In3SbS2 (space group Pmn2_1, orthorhombic)
functional: r²SCAN+rVV10
volume per atom: 24.5 Å^3/atom

SrCo2O4 (strontium cobalt oxide) (space group Pmmn, orthorhombic)
functional: DFT-HSE06
volume per atom: 11.4 Å^3/atom